According to hybrid DFT (HSE06), a neutral Sb-on-S antisite defect (Sb_S) in La4SbSe2S (Imma) (relative to the pure elements, supercell of 32 atoms) (remark: doubtful: it includes the strain energy of another functional's geometry) has a ΔE_f of 1.53 eV.